Task: estimate the transition-state theory on r²SCAN+rVV10 result for the reaction O-W(NtBu)2(NMe2)* + O3 → O-W(NtBu)2(NMeCH2-OOOH)* (oxidant's insertion; following O-H* + W(NtBu)2(NMe2)2 → O-W(NtBu)2(NMe2)* + HNMe2; the grafted W is bonded to one O of the surface) on α-cristobalite SiO2(101) with 4.9 single silanols per nm² (1.63 nm² cell) (remark: not checked against measurements; a higher saddle may lie on the way; a lower path may exist; one determinant describes ozone poorly).
Answer: log10 of the reaction rate per free site in s⁻¹ from the gas at 1 Torr and 300 °C 4.7 and log10 of the reaction rate per free site in s⁻¹ from the gas at 1 Torr and 400 °C 4.3